Simulation summary

evGW0@r²SCAN predicts that trigonal MoCl6 [P-31m, no. 162] (at 1 GPa) has a theoretical energy band gap of 2.59 eV.